## Ba3As2P4N8O6 in P-1, +1.2% uniaxial strain along [001]
r2SCANh results
atomic volume: 13.7 Å³ per atom

## barium iron tantalate in Fm-3m
DFT-HSE06 results
remark: not the ground state
atomic volume: 13.3 Å³ per atom

## Hf3Si3N8 in R-3m
MACE-MPA-0 (machine-learned potential) results
atomic volume: 10.9 Å³ per atom

## SnZrSe3Te in P3m1
DFT (LDA) results
atomic volume: 25.1 Å³ per atom

## ScTiAg4Al2 in P4/mmm
SOGGA11 results
atomic volume: 17.9 Å³ per atom

## InPbI2Br in Cm
BLYP results
atomic volume: 47.3 Å³ per atom

## TiTaRu4Al2 in P4/mmm
optB88-vdW results
atomic volume: 14.4 Å³ per atom

## ordered Hg0.4Cd0.6S0.8Se0.2 in R3m, +1% biaxial strain in the (0001) plane
HISS results
atomic volume: 26.2 Å³ per atom

## La6Al2O in Fm-3m
HSE03 results
atomic volume: 29.2 Å³ per atom

## CaMgRh2N2 in P4/mmm
WC results
atomic volume: 14.2 Å³ per atom

## CrAu4 in C2/m
DFT-PBEsol results
atomic volume: 16.5 Å³ per atom

## La3In2 in Immm
rev-vdW-DF2 results
atomic volume: 32.7 Å³ per atom